Simulation summary

According to r²SCAN, orthorhombic HfRuW (Cmcm, no. 63) has a V/N of 17 Å³/atom. At the r2SCAN+rVV10 level, triclinic AsIr2O5 (P-1, no. 2) shows a V/N of 12 Å³/atom.